When LaRuSn (space group #129) is calculated with PET-OMat-S (machine-learned potential) (remark: without LO-TO splitting), the highest Γ-point phonon frequency is 186 1/cm.